| Compound | Space group | System | Theory | Remark | Result |
|---|---|---|---|---|---|
| TaMoSb2Cl2 | P-6m2 | - | LDA | - | energy of formation -0.46 eV/atom |
| W2ReMoO8 | - | sheet, -0.75% biaxial strain in its plane | LDA | - | theoretical band gap 0.00 eV |
| ZnLa2P2Te | P-6m2 | -0.75% biaxial strain in the (0001) plane | PBE | - | lattice constant a 4.561 Å; lattice constant c 11.11 Å; density 4.421 g/cm³; mean distance to the nearest neighbour 2.635 Å; shortest distance from P to its first shell of neighbours 2.213 Å; longest distance from P to its first shell of neighbours 2.213 Å |
| WMo₂Si₆ | C222 | uniaxial strain ε = -2.4% along [001] | PBE | - | energy relative to the unstrained cell 9.254 meV/atom; uniaxial stress, positive in tension -9.266 GPa |
| PdNiSi2 | Pmn21 | -3.6% biaxial strain in the (010) plane | PBEsol | - | density of states within about 0.2 eV of the Fermi level 0.283 states/eV per atom; mean in-plane stress, positive in tension -8.644 GPa |
| HgMg2S2Se | P3m1 | - | LDA | - | mean electron mass 0.11 m_e |
| WMo₃S₆Se₂ | Cm | - | PBE+D3(BJ) | doubtful | mean electron mass 0.55 m_e |
| Li₂HgI₄ | I4̄ | - | PBE | - | energy of formation -0.97 eV/atom |